Q: What does PBEsol give for Al$_{2}$Au$_{2}$S$_{3}$Te (No. 5)?
A: The mean clamped-ion dielectric constant is 8.617 and the direction-averaged n(0) is 2.936.

Q: What does MACE-MPA-0 (machine-learned potential) give for BaIrRhO6 (P312) (at 2 GPa)?
A: The volume per atom is 15 Å³/atom.

Task: estimate the MACE-MPA-0 (machine-learned potential) result for Fe3Ge (Pm-3m) (+2% uniaxial strain along [001], other dimensions held).
Answer: strain energy 3.052 meV atom⁻¹ and tension-positive uniaxial stress 3.897 GPa

Q: What does r²SCAN give for AuNaTe$_{2}$ (No. 12) (+1% equibiaxial strain in (001)) (remark: doubtful)?
A: The c is 6.867 Å and the ε$_{zz}$ (z normal to the (001) plane) is -1.046 %.